Simulation summary

tetragonal Ga₂Te₃ in I4₁md, No. 109 (evaluated at temperature T = 300 K) was studied in r²SCAN+rVV10, where its frequency at which the normalised accumulated lattice thermal conductivity reaches 50% equals 20 cm⁻¹ and its frequency at which the normalised accumulated lattice thermal conductivity reaches 90% equals 100 cm⁻¹.
orthorhombic V₄YLa₃O₁₆ in C222, No. 21 (evaluated at temperature T = 300 K) was studied in r²SCAN, where its frequency at which the normalised accumulated lattice thermal conductivity reaches 50% equals 60 cm⁻¹ and its frequency at which the normalised accumulated lattice thermal conductivity reaches 90% equals 155 cm⁻¹.